DFT results

crystal; space group; theory; result
AlGaTe3; Cmc2_1; MACE-MPA-0+D3(BJ) (machine-learned potential); "polycrystalline shear modulus in the Voigt-Reuss-Hill approximation 15.44 GPa; VRH-averaged elastic modulus E 40.23 GPa; maximum phonon frequency at Γ (simulation cell) 253.9 cm-1; Hill-averaged Poisson ratio 0.302"
MgLaZnIn2; I4mm; vdW-DF3-opt1; E_f -0.4 eV per atom